At the PBE level, the (010) face of Pb3SSeTe in Imm2, #44 (12.6 Å film) shows a CBM depth below vacuum of 3.5 eV.
At the PBE level, an isolated sheet of CeZrO2S2 in R3m, #160 (1 layer) (remark: doubtful) shows an ionization potential (IP) of 6.6 eV.
At the PBEsol+D3 level, a neutral sulfur-on-selenium antisite (SSe) (site 2 of 2) in In3GaSe2S2 in P3m1, #156 (32-atom cell, from the pure elements) (remark: doubtful: it includes the strain energy of another functional's geometry) shows a ΔEf of -0.2 eV.
According to PBEsol, Cu substituting for Co in PtCoO2 in R-3m (14.3% Cu) has a cell length a of 2.816 Å, a unit-cell parameter c of 17.80 Å, an average of the 6 shortest interatomic distances from the doping site of 1.966 Å and a per-atom volume change ΔV/V0 of 1.040 %.
According to r2SCAN+D3(BJ), an isolated sheet of ordered HfS1.5Se0.5 in Cm, #8 (2 layers) has a nearest-neighbor distance averaged over all atoms of 2.560 Å, a vertical height h between the lowest and highest atoms of 9.046 Å and an average spacing between neighboring layers of 6.008 Å.
At the LDA level, B substituting for C (site 2 of 2) in Pb3C2Ge in P3m1 (25% B) shows a mean density of states in a window of roughly ±0.4 eV centred on EF of 0.242 states/eV per atom.
According to LDA, a neutral P vacancy (next to 3 Mo) in WMoP2Cl2 in P3m1 (24-atom cell) (remark: doubtful) has a M_tot per cell of 0.001 μ_B and a maximum site-projected spin moment of 0.000 μ_B.
At the PBE+D3(BJ) level, ordered In0.5Ga0.5Se in R3m, #160 (under -1.6% of biaxial strain in the (0001) plane (on the ordered crystal's own axes)) shows a cell length a of 3.834 Å and a unit-cell parameter c of 24.64 Å.
According to r2SCANh, a neutral Se vacancy in Al4SeS3 in P3m1 (32-atom cell) has a calculated widest band gap in the vicinity of the Fermi level of 1.557 eV and a calculated HOMO-LUMO gap of 1.557 eV.
According to LDA, the (11-20) face of TiP-type zirconium monoarsenide (5.7 Å film) has a work function of 4.3 eV.
According to PET-OMat-S (machine-learned potential), PdNiGeSi in Pmn21, #31 has a volume of 14 Å³ per atom.
According to PBE, a slab cut parallel to the (110) plane of titanium hydride (about 8 Å thick) has a work function of 3.2 eV.